Calculated properties

SrZnB2O5 (C2) by r²SCAN -> u_rms(Sr) along a at 298 K 0.091 Å, rms displacement of Sr along the b axis at 298 K 0.117 Å, r.m.s. amplitude of thermal vibration of Sr along the c-axis at T = 298 K 0.092 Å, u_rms(Zn) along a at 298 K 0.086 Å, rms displacement of Zn along the b axis at 298 K 0.084 Å, r.m.s. amplitude of thermal vibration of Zn along the c-axis at T = 298 K 0.150 Å
Ag2Al2TeSe3 (C2) by r2SCAN+rVV10 -> u_rms(Te) along a at 298 K 0.150 Å, rms displacement of Te along the b axis at 298 K 0.118 Å, r.m.s. amplitude of thermal vibration of Te along the c-axis at T = 298 K 0.124 Å, u_rms(Se) along a at 298 K 0.123 Å, rms displacement of Se along the b axis at 298 K 0.121 Å, r.m.s. amplitude of thermal vibration of Se along the c-axis at T = 298 K 0.120 Å
Mg2Cd2Te3Se (C2) by r2SCAN+rVV10 -> u_rms(Te) along a at 298 K 0.131 Å, rms displacement of Te along the b axis at 298 K 0.131 Å, r.m.s. amplitude of thermal vibration of Te along the c-axis at T = 298 K 0.131 Å, u_rms(Se) along a at 298 K 0.123 Å, rms displacement of Se along the b axis at 298 K 0.128 Å, r.m.s. amplitude of thermal vibration of Se along the c-axis at T = 298 K 0.129 Å
BaRuIrO6 (P312) by r²SCAN -> r.m.s. amplitude of thermal vibration of Ba along the c-axis at T = 298 K 0.085 Å, rms vibrational amplitude of barium in a direction perpendicular to c at 298 K 0.107 Å, r.m.s. amplitude of thermal vibration of Ru along the c-axis at T = 298 K 0.085 Å, rms vibrational amplitude of ruthenium in a direction perpendicular to c at 298 K 0.070 Å, r.m.s. amplitude of thermal vibration of Ir along the c-axis at T = 298 K 0.083 Å, rms vibrational amplitude of iridium in a direction perpendicular to c at 298 K 0.069 Å